First-principles data

the reactant-complex minimum on the gas-phase potential energy surface for Si(CH3)3(OCH3) + HOSiH2OSiH2OH → Si(CH3)3(OSiH2OSiH2OH) + CH3OH (singlet; path: proton relay through the neighboring OH; second reactant: a molecular model of a pair of neighbouring silanols; surface modeled: silica) was studied in PBE0-D3(BJ)//ωB97X-D3(BJ) (remark: not checked against measurements), where its enthalpy at 298 K relative to the separated reactants equals -50.3 kJ/mol. the step Al(Me-amd)(CH3)_ad → Al(Me-amd)_ad + CH3_ad on the Al/Ni-terminated NiAl(110) slab (Me-amd: N,N'-dimethylacetamidinate) was studied in optB88-vdW//rev-vdW-DF2 (remark: the same calculation in rev-vdW-DF2 missed its lab check), where its activation barrier from the adsorbed reactant equals 0.91 eV. A N interstitial in beta-gallium oxide [C2/m] (charge 0, spin 1/2, about C1 symmetry, nucleus: Ga with 3 O at 1.82 to 1.84 Å and 1 N at 1.89 Å, 1.89 Å from the atom with the most spin) was studied in DD-PBE0 on HSE06 geometries, where its quadrupole coupling eQVzz/h of ⁶⁹Ga equals -21.3 MHz and its net spin on the atom (in its Voronoi cell) equals 0.006 electrons. An O atom (bonded to 4 In; 3.80 Å from the defect) at an O vacancy (charge +2; the missing O was bonded to 2 In and 1 Zn; nearest metals Zn at 2.1 Å, In at 2.2 Å, In at 2.3 Å, In at 3.3 Å and Zn at 3.5 Å) in amorphous In-Ga-Zn oxide (In:Ga:Zn = 2:1:3) was studied in LAK on r2SCAN geometries (remark: such values missed their lab check; a learned potential made the glass), where its quadrupole coupling C_Q of ¹⁷O equals -1.65 MHz. Interstitial Os in diamond cubic Si [Fd-3m] (in its lowest form at each charge) was studied in DFT-r2SCAN, where its transition level above valence band (+1/0) equals 0.13 eV, its pressure coefficient of the transition level's height above the valence band (+1/0) equals -5 meV/GPa and its pressure coefficient of the transition level's depth below the conduction band (+1/0) equals -13 meV/GPa. In experiments on Si (Fd-3m), the defect level above the valence band is 0.3 eV (for Os, donor, probably interstitial). Within optB88-vdW//r2SCAN+rVV10, an inhibitor layer of butanethiol (bound by BuSH → C4H9S* + H*) on bare C54-TiSi2(001) slab (1.57 nm² periodic slab model) (remark: r2SCAN+rVV10 missed its lab check on layers' densities and losses; the slab has a lower form) is found to have a reaction energy per added molecule (from 3.8 to 4.5 per nm²) of -1.71 eV, a reaction energy per added molecule (from 4.5 to 5.1 per nm²) of -1.49 eV and a reaction energy per added molecule (from 5.1 to 5.7 per nm²) of -0.53 eV. Within PBEsol ΔSCF on r2SCAN+rVV10 geometries, an O atom (in C6H19BHfN3O2; bonded to B and Hf; accepting an H bond from O) of the adsorbed product of the step B-O-H* + Hf(NMe2)4 → B-O-Hf(NMe2)3* + HNMe2 (earlier: BCl3 binds at O-H and loses Cl as HCl, then H2O replaces the grafted group's Cl with OH, releasing HCl (twice)) on low-cristobalite SiO2 (101) facet terminated by single silanols at 4.9/nm² (adsorbed at an areal density of 0.61/nm²) (remark: not checked against measurements; the product may have lower forms) is found to have a core-level O 1s binding-energy shift (relative to O bonded to 2 H in gaseous H2O) of -3.02 eV. Within transition-state theory on r2SCAN+rVV10 (no better than guessing on published processes), the initial uptake of (ethylcyclopentadienyl)(pyrrolyl)ruthenium with no inhibitor on clean Co(0001) surface versus an a-SiO2 surface with 4.1 OH groups per nm² (precursor supplied at 10 Pa) (remark: this method missed its lab check on sticking probabilities; first steps on ideal surfaces, not a film's selectivity; one patch of a glass that a learned potential made; the limits are for a further step that takes 1 s or no time; the slab has a lower form; this approach missed its lab check on selectivity; uptake on Co(0001) may be too high; uptake on SiO2 is rough) is found to have a lower limit of log10 of the uptake rate on Co(0001) over that on SiO2 (150 °C) of 0.0 and a upper limit of log10 of the uptake rate on Co(0001) over that on SiO2 (150 °C) of 7.1. SiBr3 adsorbed on the Si-terminated HfSi(210) surface (b < c < a) was studied in r2SCAN+rVV10//rev-vdW-DF2 (remark: the same calculation in rev-vdW-DF2 missed its lab check), where its formation energy (against HBr(g), SiH4(g) and H2(g)) equals -4.55 eV. Within DFT-r2SCAN, molybdenum [Im-3m] (sheared along [11-1] on (123), cell otherwise free to relax) is found to have a lowest phonon frequency (over a small supercell's wavevectors without the translations, negative if imaginary, at 21% shear strain) of 3.07 THz. Within PBEsol on rescaled r2SCAN geometries, the bound H–vacancy pair, with the vacancy on the C site, in tantalum aluminum carbide (Ta2AlC) [P6_3/mmc] (remark: not checked against measurements) is found to have a log10 of the vacancies per host atom needed to trap half of the H (100 °C) of -13.8, a log10 of the vacancies per host atom needed to trap half of the H (400 °C) of -7.8 and a log10 of the vacancies per host atom needed to trap half of the H (800 °C) of -5.0. A Ta monovacancy in ditantalum silicide [I4/mcm] was studied in DFT-r2SCAN (remark: not checked against measurements), where its migration volume (along c) equals 3.3 Å³, its Vineyard attempt frequency (along c) equals 5.4 THz and its magnitude of the saddle's imaginary frequency (along c) equals 2.4 THz. Within DFT-r2SCAN, a Ga atom (bonded to 4 O; 3.93 Å from the defect) at an O vacancy holding two H (charge 0; as two H on metals; the missing O was bonded to 1 In, 1 Ga and 1 Zn; nearest metals Ga at 1.9 Å, Zn at 2.3 Å, In at 2.5 Å, Ga at 2.8 Å and Ga at 3.1 Å) in InGaZnO4 in the amorphous phase (remark: such values missed their lab check; a learned potential made the glass; includes a lasting rearrangement of the glass) is found to have a quadrupole coupling C_Q of ⁷¹Ga of -17.9 MHz and a field-gradient asymmetry η of 0.77. A vacancy of Hf next to a vacancy of O in HfZrO4 [Pc] (polar orthorhombic phase, Hf and Zr in alternate (001) planes, charge -3, spin 1/2, on the O site with 2 Hf and 1 Zr at a mean 2.11 Å, about C1 symmetry, nucleus: Hf with 6 O at 2.02 to 2.23 Å, 3.54 Å from the atom with the most spin) was studied in DFT-HSE06 (remark: hardly checked against measurements for such a metal; the isotropic part lacks core polarization), where its principal ¹⁷⁷Hf hyperfine value (smallest in size) equals 90.6 MHz, its principal ¹⁷⁷Hf hyperfine value (middle in size) equals 95.0 MHz and its principal ¹⁷⁷Hf hyperfine value (largest in size) equals 123 MHz. Within DFT-r2SCAN, substitutional P on the Hf site in baddeleyite-type hafnium oxide (charge +1, C1 symmetry, local vibrational mode: the 3rd highest of 4, mainly a stretch of O-P) (remark: its lab check passed, but had no case like this) is found to have a harmonic wavenumber of 953 cm-1 and a harmonic wavenumber (¹⁸O in place of ¹⁶O at an O 1.56 Å from the defect's P) of 922 cm-1. Within rev-vdW-DF2, the dissociation of adsorbed CH3CHC into adsorbed CH2CHC and H on Ru(0001) is found to have a C-H distance in the transition state (breaking bond) of 1.61 Å, a magnitude of the transition state's imaginary frequency (rigid slab) of 908 cm-1, a net Bader charge on the adsorbate in the transition state of -0.63 e and a zero-point correction to the forward barrier of -0.16 eV. Within rev-vdW-DF2, the reaction dmap* → CH3N(CH3)CH2C(CH3)O* + H* on Cu(111) (dmap: 1-dimethylamino-2-propoxide) (remark: this method missed its lab check) is found to have an activation barrier from the adsorbed reactant of 1.18 eV. Within DFT-r2SCAN, a vanadium-on-Si antisite in vanadium disilicide [P6_222] is found to have a relaxation volume (162-site supercell) of 2.6 Å³ and a Bader charge of the antisite V atom of 0.68 e. Within DFT-r2SCAN, an added Y atom in a-SiCN:H (H content 39 at.%) (in the +3 charge state, mean over the most stable site of each cell) (remark: this method missed its lab check; the glass is a bond-switching model) is found to have a distance from Y to its nearest atom of 2.22 Å. Within PBEsol ΔSCF on r2SCAN+rVV10 geometries, an O atom (in C2H6AlO3; bonded to 2 O) of the adsorbed product of the step O-AlMe2* + O3 → O-AlMe(OOOMe)* (earlier: AlMe3 monomer binds at O-H and loses Me as CH4) on hydroxylated α-Al2O3(0001) (15.3 bridging OH/nm²) (adsorbed at an areal density of 0.73/nm²) (remark: not checked against measurements; the product may have lower forms; less sure, as electrons probably drifted into a level that the hole pulls down) is found to have a core-level O 1s binding-energy shift (relative to O bonded to 2 O in gaseous O3) of -8.70 eV. Within ωB97X-D3(BJ), gaseous CrOF4 (name: tetrafluorooxochromium) is found to have a Hirshfeld charge on the Cr atom of 0.92 e, a Hirshfeld charge on the O atom of -0.12 e and a Hirshfeld charge on each F atom of -0.20 e. a 5-layer stack of WSe2 in AbA BcB CbC BcB CbC stacking (sites labeled bottom to top, uppercase for anions and lowercase for cations) was studied in rev-vdW-DF2 with spin-orbit coupling (remark: not checked against measurements), where its valence band maximum relative to the vacuum above (at Γ) equals -5.040 eV, its share of the valence band maximum on layer 1 from the bottom equals 4 %, its share of the valence band maximum on layer 2 from the bottom equals 24 %, its share of the valence band maximum on layer 3 from the bottom equals 38 %, its share of the valence band maximum on layer 4 from the bottom equals 27 % and its share of the valence band maximum on layer 5 from the bottom equals 6 %. Within harmonic transition-state theory on r2SCAN+rVV10//rev-vdW-DF2, RhCl(CO)2* → RhCl(CO)* + CO* on CH3-precovered Rh(111) (6.0 CH3/nm²) (periodic surface cell of 1.01 square nanometres) (remark: the same calculation in rev-vdW-DF2 missed its lab check on clean surfaces' barriers; the barrier may be too high, as the path starts above the reactants' lowest state; the layer rearranges into a higher form than its reference, and a lower one may exist; the search may have missed a lower arrangement of the layer; the slab's lower magnetic state isn't used; may be too fast, as any rise to the separated fragments isn't counted) is found to have a log10 of the forward rate constant in s⁻¹ (200 °C) of 9.1, a log10 of the forward rate constant in s⁻¹ (300 °C) of 9.7, a log10 of the forward rate constant in s⁻¹ (400 °C) of 10.1 and a log10 of the reaction probability per collision from the gas (300 °C, if the layer doesn't block it) of 0.0. Within DLPNO-CCSD(T)/CBS//B3LYP-D4 plus ωB97M-V/SMD solvation, the H2O + Ga(OH)2(SbH2)(H2O) reaction yielding Ga(OH)3(H2O) + SbH3 in water (non-ionized species at 1 mol·L⁻¹ in pure water, solvent not modeled explicitly) (remark: checked against only a few measurements) is found to have a Gibbs energy of reaction at 25 °C of 2.2 kJ/mol.